formula; symmetry; method; remark; mixing energy relative to LaAg4In and LaAu4In in the F-43m structure [meV atom⁻¹]
InAu2Ag2La; No. 44; HSE06; doubtful: the cell and its end members may not have kept one structure; -27.75